First-principles data

[r2SCAN+rVV10] Cr2Mg2S5 (P-6m2, no. 187): magnetic moment = 0.0 μB/atom
[r2SCAN+rVV10] OsSbTe (P21, no. 4): magnetic moment = 0.0 μB/atom
[r²SCAN] AuAgSrGe (Amm2, no. 38): magnetic moment = 0.0 μB/atom
[r2SCAN+rVV10] InBi2Te3 (I4/mmm, no. 139): magnetic moment = 0.0 μB/atom
[r2SCAN+U] TcFeO3 (Cc, no. 9): magnetic moment = 0.0 μB/atom
[r²SCAN] CrFeMnLaN4 (Cc, no. 9): magnetic moment = 0.2 μB/atom
[r²SCAN] Ga2Nb3LaB4 (P-6m2, no. 187): magnetic moment = 0.0 μB/atom
[r²SCAN] ScY3Si3 (P21/c, no. 14) (remark: the magnetic order is undecided): magnetic moment = 0.1 μB/atom